Simulation summary

## hexagonal ZrHfB$_{4}$(11$\bar{2}$0) (P6/mmm, hexagonal), film thickness 9.4 Å
DFT-HSE06 results
remark: doubtful: it includes the strain energy of another functional's geometry
E$_{surf}$: 3.91 J/m2